compound, case, method, remark, absolute change in vacuum-level offset upon doping [eV]
"freestanding ZrO2 membrane with (101) faces and 6 cation layers, derived from the tetragonal P42/nmc polymorph", "indexed on a 3.6 × 3.6 × 5.2 Å cell, with 2 H2O taken up on each face, doped with 1 Sr for Zr and 1 O vacancy per 45 Å² cell, dopants in the middle layers", r²SCAN+rVV10, not checked against measurements; includes a rearrangement of a face; sensitive to the arrangement of H, 0.13
isolated slab with 6 metal-atom layers built from bulk P21/c ZrO2 in the (-111) orientation, "with 2 H2O taken up on each face, doped with 1 Al for Zr and 1 interstitial H per 44 Å² cell, dopants in the middle layers", r²SCAN+rVV10, not checked against measurements; sensitive to the arrangement of H, 0.25